DFT results

compound & space group & case & method & remark & result \\
\hline
MnC2O6 & R-3, #148 & atomically thin sheet, 1L & HSE06 & - & ionization potential (IP) 9.01 eV \\
Ta2CrFe2Ru & C2/m, #12 & - & PBEsol+DMFT & - & maximum dynamically screened moment of a d shell in the paramagnetic state 0.561 μB; largest unscreened (instantaneous) d-shell local moment 1.987 μB; m*/m_band 1.441 \\
Hf3SiC & Cmcm, #63 & neutral missing silicon atom (VSi), cell size N_atoms = 30 & r2SCAN & - & average outward breathing displacement of the defect's nearest neighbours -0.001 angstrom; maximum atomic displacement in the host lattice 0.101 angstrom \\
WMo3 & Fm-3m & Fe substituting for Mo (next to 4 Mo and 4 W), 8.33% Fe & HSE06 & - & calculated energy separation between the highest filled and lowest empty states 0.000 eV; maximum local spin moment 2.987 μB \\
MgZnGa & C2/m & (001) surface, 14.8 Å film & HSE06 & - & calculated energy gap 0.00 eV \\
BaNiGa2 & R-3m, #166 & (10-10) surface, film thickness 7.2 Å & WC & - & mean density of states in a window of roughly ±0.2 eV centred on EF 0.834 states/eV per atom \\
WIrRh & P2_1/m, #11 & (010) surface, film thickness 8.7 Å & mBEEF & - & work function Φ 5.21 eV \\
PbSiGe3O9 & P-6c2, #188 & - & MACE-MPA-0 (machine-learned potential) & - & maximum phonon frequency at Γ (simulation cell) 891.3 cm^-1 \\
WMoS3Se & Pmc2_1, #26 & antimony replacing sulfur (SbS) (site 3 of 3), substitution level 1/12 & HISS & - & calculated maximum gap around the Fermi energy 0.882 eV; calculated energy separation between the highest filled and lowest empty states 0.188 eV; total spin magnetic moment of the cell 1 μB; maximum local spin moment 0.235 μB \\
Ti12Al6C5N & P-31m, #162 & - & LDA & - & mean density of states in a window of roughly ±0.4 eV centred on EF 0.409 states/eV per atom \\
Mn4GaAl5 & C2/m, #12 & - & optPBE-vdW & doubtful: it includes the strain energy of another functional's geometry & ΔHf -0.20 eV atom⁻¹ \\
HfNi2Cu & I4/mmm, #139 & - & HSE06 & - & mean density of states in a window of roughly ±0.2 eV centred on EF 0.295 states/eV per atom; mean Fermi velocity ⟨vF⟩ 6.292 10⁵ m/s \\
Ga2Al3N5 & R3m, #160 & neutral missing nitrogen atom (VN) (site 5 of 5), cell size N_atoms = 40 & r²SCAN+D3(BJ)-ATM & doubtful: the moment doesn't fit the electron count, so bands are partly filled on this k-mesh & total spin magnetic moment of the cell 0.600 μB; maximum local spin moment 0.024 μB \\
enargite-type Cu3PS4 & - & hafnium replacing copper (HfCu) (site 1 of 2), substitution level 1/12 & r2SCAN & - & total spin magnetic moment of the cell 0.999 μB; maximum local spin moment 0.199 μB \\
Ni5Ge2 & Cccm, #66 & - & HSE06 & - & mean density of states in a window of roughly ±0.4 eV centred on EF 0.401 states/eV per atom \\
Ta2NbSe6H3 & Cm, #8 & - & mBEEF & doubtful & electron band mass 0.60 m_0 \\